First-principles data

## non-crystalline SiO₂ with 4.1 surface OH groups per square nanometer, reaction O-[C4H12NSi]* + Mo(NtBu)2(NMe2)2 → O-Mo(NtBu)2(NMe2)* + [C4H12NSi]NMe2 (Mo(NtBu)2(NMe2)2 = bis(tert-butylimido)bis(dimethylamido)molybdenum) at a full inhibitor layer of bis(dimethylamino)dimethylsilane (bound by SiMe2(NMe2)2 + H* → SiC4H12N* + C2H7N; 2.1 per nm²), less one molecule per cell,, 1.45 nm² periodic slab, gas held at 10 Pa
transition-state theory on ωB97M-V//r2SCAN+rVV10 results
remark: not checked against measurements; one patch of a glass that a learned potential made; the reference layer relaxed to a lower form; the slab has a lower form; with estimated vibrations
base-10 logarithm of the per-site net rate in s⁻¹ at 150 °C, assuming no competing reactions: -14.9
base-10 logarithm of the per-site net rate in s⁻¹ at 250 °C, assuming no competing reactions: -13.6
base-10 logarithm of the per-site net rate in s⁻¹ at 350 °C, assuming no competing reactions: -12.7

## rutile-type TiO₂ with 1 substitutional Al on the Ti sublattice and 1 interstitial H per 8-formula-unit cell, lowest-energy configuration found, (110) film under +2% biaxial strain, space group P1, ideal rutile axes with a ≤ b, single domain, constant strain, 0 K
r2SCAN+rVV10 with PBEsol's Born charges and ε∞ results
remark: this method missed its lab check; the cell is polar, so this may be a frozen ferroelectric's response; undoped rutile TiO2 comes out much too soft
smallest eigenvalue of the static dielectric tensor: 80.9
intermediate principal value of the static permittivity tensor: 105
static dielectric constant κ along the highest-permittivity principal axis: 540

## clean Co(0001), surface Co atom (bonded to H and 9 Co; level with the adsorbate-free surface's top heavy atom; one of 2 alike) beside reacted RuCp2 (split into C10H9Ru (on Co) and H (on Co)), coverage 1.19 × 10¹⁴ cm⁻²
r2SCAN ΔSCF on r2SCAN+rVV10 geometries results
remark: its lab check passed, but had no case like this; its calibration, in a metal, may not carry over; other products may be lower; about the mean of a spin-split line
BE(Co 2p3/2) relative to the Fermi edge with single-line experimental calibration: 778.36 eV

## hydroxylated m-ZrO₂(1̄11) with 4.5 bridging OH/nm², H2O adsorbed on a full inhibitor layer of acetylacetone (enol) (bound by Hacac + OH* → C5H7O2* + H2O; 3.0 per nm²), lateral cell area: 1.33 nm²
transition-state theory on rev-vdW-DF2//r2SCAN+rVV10 results
remark: r2SCAN+rVV10 missed its lab check on layers' densities and losses
Arrhenius activation energy E_a,des for desorption of the intact molecule, T = 250 °C: 0.62 eV
log10[k_des,mol (s⁻¹)] at 150 °C: 9.4
log10[k_des,mol (s⁻¹)] at 250 °C: 10.8
log10[k_des,mol (s⁻¹)] at 350 °C: 11.7
log10[k_des,mol (s⁻¹)] at 450 °C: 12.4

## gaseous SrMe, name: methylstrontium
ωB97M-V//ωB97X-D3(BJ) results
Sr 5s contribution to the orbital occupied by the extra electron at the optimized anion geometry: 80 %
C 2p contribution to the orbital occupied by the extra electron at the optimized anion geometry: 5 %
portion of the geometry-optimised anion's extra-electron orbital falling outside the shells occupied in the free atoms: 12 %
r_rms (added-electron orbital, anion at its optimized geometry): 3.2 angstrom

## (0001) surface of β-Si₃N₄ bearing 6.0 NH₂ and 6.0 NH per square nanometer, band of the symmetric C-H stretch of CH3 bonded to Si (2 modes per cell) at the reacting site after the step N-H* + SiMe2(NMe2)2 → N-SiMe2(NMe2)* + HNMe2, lateral cell size 1.5 nm²
rev-vdW-DF2 results
remark: such values missed their lab check in r2SCAN+rVV10; the product may have lower forms
intensity-weighted band centre (harmonic): 2925 cm-1

## bare Ru(0001), N atom (in C10H24N3W; bonded to C and W, and to Ru of the surface; one of 2 alike) of reacted W(NtBu)2(NMe2)2 (split into C10H24N3W (on Ru) and C2H6N (on Ru)), coverage 0.63 per nm²
r2SCAN ΔSCF on r2SCAN+rVV10 geometries results
remark: its lab check passed, but had no case like this; other products may be lower
BE(N 1s) relative to the Fermi edge with single-line experimental calibration: 396.98 eV

## an isolated pair of neutral Kr and Te atoms, lowest electronic state found, positive if the Te end is positive
scalar-relativistic r2SCAN results
electric dipole moment μ(r = 0.3 Å): -2.94 D
electric dipole moment μ(r = 0.35 Å): -4.03 D
electric dipole moment μ(r = 0.4 Å): -2.94 D
electric dipole moment μ(r = 0.45 Å): 0.09 D
electric dipole moment μ(r = 0.5 Å): -0.26 D
electric dipole moment μ(r = 0.6 Å): -2.04 D

## aqueous cleavage of the Ge-H bond of GeH(GeH3)2-H (a cluster model of germanium) by acid hydrolysis with H3O⁺, direct mechanism with no adduct intermediate, 3 additional explicit waters, etchant concentration 1 mol/L
PBE0-D3(BJ)/SMD//B3LYP-D4 results
remark: this method missed its lab check
Gibbs free energy of association of the separated reactants into the reactant complex at 25 °C: 27.2 kJ mol⁻¹
transition-state Gibbs energy with respect to the separated reactants at 25 °C (Ge-O bond forming, Ge-H bond breaking, 2 hydrogen transfers): 136.7 kJ mol⁻¹
free energy of the product complex with respect to the isolated reactants at 25 °C: 32.2 kJ mol⁻¹

## gas-phase dissociative ionization e⁻ + SbHMe2 → SbHMe + CH3⁺ + 2 e⁻
r2SCAN-D4//ωB97X-D3(BJ) results
remark: not checked against measurements
reaction threshold energy from thermochemistry at 0 K: 12.39 eV

## Nb (Im-3m), Mo on Nb's site at the coherent twin boundary on (112), after sliding sideways from the ideal structure
DFT-r2SCAN results
remark: not checked against measurements
segregation energy at the site closest to the fault plane (negative = bound): 0.168 eV
minimum segregation energy among sites near the fault, negative if attractive: 0.032 eV

## clean Cu(111), reaction Mo(MeCp)(CO)2(NO) → O* + C8H7MoNO2* (Mo(MeCp)(CO)2(NO) = dicarbonyl(methylcyclopentadienyl)(nitrosyl)molybdenum), 0.88 nm² periodic slab, gas held at 10 Pa
transition-state theory on r2SCAN+rVV10 results
remark: this method missed its lab check on sticking probabilities; with estimated vibrations
E_a(from adsorbed state, 250 °C) in the Arrhenius rate law: 0.67 eV
log10 of the forward prefactor in s⁻¹ at 250 °C, with the adsorbed state as the initial state: 12.4
log10 k_fwd (k_fwd in s⁻¹, adsorbed reactant) at 250 °C: 6.0
log10 of the rate constant of the reverse reaction in s⁻¹ at 250 °C: -5.5
log10 of the probability of reaction per gas-surface collision at 250 °C: -0.7